Simulation summary

crystal; symmetry; theory; remark; lowest optical phonon at the zone centre (negative if imaginary) [cm⁻¹]
FeCo3Ni4; Immm; PET-OMat-S (machine-learned potential); -; 148.4
ordered TaW0.2Mo0.8; P4/mmm; EAM (force field); -; 51.15
AgCuF2; Pmma; SevenNet-0 (machine-learned potential); doubtful: it relaxed to a cell whose proportions differ from the given one's by over 8%; -216.2
CaCoLa2O6; R-3; MACE-MPA-0 (machine-learned potential); -; 88.67